DFT results

Formula & System & Theory & Remark & Ni 2p3/2 BE shift from the substrate signal [eV] \\
\hline
NiSi(010) (clean surface, Pnma indexing, b = shortest axis) & surface Ni atom (bonded to 4 Si, and to C of the adsorbate; level with the adsorbate-free surface's top heavy atom) beside reacted acetic acid (split into C2H3O (on Ni and Si) and OH (on Si)), coverage 0.89 per nm² & RPBE ΔSCF on r2SCAN+rVV10 geometries & its lab check passed, but had no case like this; the thin slab distorts; the surface is metastable, as it has a lower form; other products may be lower & -0.76 \\